DFT results

Within DFT (PBEsol), trigonal Ag2Sb4Sr3Zn2 (P-3m1, #164) is found to have a bulk modulus B of 48 GPa.
triclinic Hf2In4O12Si (P1, #1) was studied in PET-MAD-S 1.6 (machine-learned potential), where its bulk modulus B equals 190 GPa.
Within DFT (PBEsol), monoclinic Co7Fe2Pt3 (C2/m, #12) is found to have a bulk modulus B of 235 GPa.
Within DFT (PBEsol), trigonal Cd3Hg3Se5Te (P3m1, #156) is found to have a bulk modulus B of 50 GPa.
Within DFT (r2SCAN), WGe (P4/nmm) is found to have a bulk modulus B of 215 GPa.
Within Stillinger-Weber (force field), trigonal ordered Hg0.375Zn0.625S0.75Se0.25 (P3m1, #156) is found to have a bulk modulus B of 80 GPa.
Within DFT (PBEsol), tetragonal ordered GaP0.2Sb0.8 (I-4, #82) (at 3 GPa) is found to have a bulk modulus B of 71 GPa.
monoclinic Al6Ta (C2/m, #12) was studied in PET-OMAD-S (machine-learned potential), where its bulk modulus B equals 96 GPa.
Within SevenNet-0 (machine-learned potential), IrCu4Al2 (R-3m) is found to have a bulk modulus B of 101 GPa.
orthorhombic HfNV2 (Cmmm, #65) was studied in SevenNet-l3i5 (machine-learned potential) (remark: doubtful: the cell is unstable against strain in DFT), where its bulk modulus B equals 159 GPa.
Within MACE-MPA-0 (machine-learned potential), orthorhombic Ba3O4Pb (Cmmm, #65) is found to have a bulk modulus B of 71 GPa.
Within DFT (PBEsol), tetragonal MgO5Sr4 (I4/m, #87) is found to have a bulk modulus B of 98 GPa.
Nb15Mn (Cmmm) was studied in MACE-MPA-0 (machine-learned potential), where its bulk modulus B equals 165 GPa.
Within DFT (PBEsol), tetragonal AlMn2Pt (P4/mmm, #123) (remark: not the ground state) is found to have a bulk modulus B of 182 GPa.
Within PET-OMAD-S (machine-learned potential), tetragonal ordered RhIn0.25Al0.75 (P4/mmm, #123) is found to have a bulk modulus B of 186 GPa.
trigonal F6NiScTl (P312, #149) was studied in CHGNet 0.3.0 (machine-learned potential), where its bulk modulus B equals 31 GPa.
rhombohedral Al5CoCu (R3m, #160) was studied in PET-OMat-S (machine-learned potential), where its bulk modulus B equals 104 GPa.
Within DFT (PBEsol), LiPbBr3 (Pm-3m) is found to have a bulk modulus B of 21 GPa.
hexagonal Cl3CsNb (P6_3/mmc, #194) was studied in MACE-MPA-0 (machine-learned potential) (remark: doubtful: it relaxed to a cell whose proportions differ from the given one's by over 8%), where its bulk modulus B equals 15 GPa.
Within rVV10, monoclinic FeIO (P2/c, #13) is found to have a bulk modulus B of 42 GPa.
tetragonal InMgZr (P4/nmm, #129) was studied in DFT (r2SCAN), where its bulk modulus B equals 64 GPa.
CuH2OCl (Pmma) was studied in DFT (PBEsol), where its bulk modulus B equals 39 GPa.
tetragonal BrCl5Cs2Pb (I4mm, #107) was studied in DFT (PBEsol), where its bulk modulus B equals 11 GPa.
orthorhombic Ir2NiPtSi4 (Amm2, #38) was studied in PET-OMat-S (machine-learned potential), where its bulk modulus B equals 201 GPa.